monoclinic MoZrPdSe₆ [Cm], two-dimensional structure, 2-layer / rVV10 / theoretical band gap Eg 0.00 eV